tetragonal Hf₄CuAu (P4/mmm) by DFT-r2SCAN → elastic shear modulus 60.0 GPa, tensile modulus 157 GPa, ν 0.30, density ρ 13.9 g/cc, bulk modulus under hydrostatic loading 133 GPa, universal elastic anisotropy (AU) 0.43
hexagonal Mg₃Pd₂PtGa₃ (P6̄2m) by DFT-r2SCAN → elastic shear modulus 23.6 GPa, tensile modulus 65.8 GPa, ν 0.39, density ρ 7.53 g/cc, bulk modulus under hydrostatic loading 101 GPa, universal elastic anisotropy (AU) 3.9
PuNi3-type GdFe₃ (R3̄m) by DFT-r2SCAN → elastic shear modulus 52.1 GPa, tensile modulus 134 GPa, ν 0.28, density ρ 8.45 g/cc, bulk modulus under hydrostatic loading 103 GPa, universal elastic anisotropy (AU) 0.13
half-Heusler MgPdSb by DFT-r2SCAN → elastic shear modulus 31.9 GPa, tensile modulus 85.7 GPa, ν 0.34, density ρ 6.72 g/cc, bulk modulus under hydrostatic loading 90.6 GPa, universal elastic anisotropy (AU) 0.07